Calculated properties

Sn2WTi7C4P2 (No. 39), far pair
functional: DFT (PBEsol)
D(E) averaged from about 0.4 eV below to about 0.4 eV above E_F: 0.422 states/eV per atom
pair binding energy (negative = bound): 0.150 eV

cubic titanium trialuminide, Ru-on-Ti substitution, 11.1% Ru
functional: GAM
D(E) averaged from about 0.4 eV below to about 0.4 eV above E_F: 0.557 states/eV per atom